{"formula": "In2GaAl2P5", "sg": "No. 160", "case": "+2.4% uniaxial deformation along [1-100]", "xc": "GFN1-xTB (tight binding)", "strain energy E_s [meV atom⁻¹]": 3.560, "uniaxial stress (tension positive) [GPa]": 2.069}
{"formula": "MnSe2", "sg": "No. 205", "case": "(001) biaxial strain, ε = +1%", "xc": "MACE-MPA-0 (machine-learned potential)", "remark": "not the ground state", "strain energy E_s [meV atom⁻¹]": 1.491, "mean in-plane stress (negative in compression) [GPa]": 1.233}
{"formula": "MoCoNiCu", "sg": "No. 119", "case": "applied [110]–[001] shear of +0.75%", "xc": "EAM (force field)", "strain energy E_s [meV atom⁻¹]": 0.158, "shear component of the stress tensor [GPa]": 0.547}
{"formula": "Sn4S7Se", "sg": "No. 160", "case": "ε = +1.5% along [1-100], all other strain components zero", "xc": "PBE", "strain energy E_s [meV atom⁻¹]": 1.141, "uniaxial stress (tension positive) [GPa]": 1.043}
{"formula": "InGaScAlO6", "sg": "No. 8", "case": "+3% uniaxial deformation along [010]", "xc": "PET-OMat-S (machine-learned potential)", "strain energy E_s [meV atom⁻¹]": 7.402, "uniaxial stress (tension positive) [GPa]": 6.528}
{"formula": "wurtzite ZnS", "case": "ε = +2.25% along [0001], all other strain components zero", "xc": "Stillinger-Weber (force field)", "strain energy E_s [meV atom⁻¹]": 3.131, "uniaxial stress (tension positive) [GPa]": 2.218}
{"formula": "YbCrMnBi2", "sg": "P3m1", "case": "+2% biaxial strain in the (0001) plane", "xc": "PET-OMat-S (machine-learned potential)", "remark": "doubtful: it relaxed to a cell whose proportions differ from the given one's by over 8%", "strain energy E_s [meV atom⁻¹]": 2.980, "mean in-plane stress (negative in compression) [GPa]": 0.812}
{"formula": "Cd4ZnSeS4", "sg": "No. 8", "case": "+1.2% uniaxial deformation along [010]", "xc": "Stillinger-Weber (force field)", "strain energy E_s [meV atom⁻¹]": 1.096, "uniaxial stress (tension positive) [GPa]": 1.200}